Computed values

DFT-r2SCAN predicts that tetragonal AgAu7Ga2Sn2 [I4/mmm, tetragonal] has a permittivity at 633 nm (ε1) of -21 and a permittivity at 633 nm (ε2) of 17.

DFT-r2SCAN gives monoclinic Ti4CN3 [P2/c, monoclinic] a permittivity at 633 nm (ε1) of -3.9 and a permittivity at 633 nm (ε2) of 2.9.

DFT-r2SCAN predicts that Sc2PtZn [Fm-3m] has a permittivity at 633 nm (ε1) of -2.5 and a permittivity at 633 nm (ε2) of 6.3.

DFT-r2SCAN gives monoclinic SrPt2Sb2 [C2/m, monoclinic] a permittivity at 633 nm (ε1) of 0.57 and a permittivity at 633 nm (ε2) of 18.